Task: estimate the DFT-LDA result for MoCr4In [F-43m].
Answer: density of states within about 0.2 eV of the Fermi level 0.727 states/eV per atom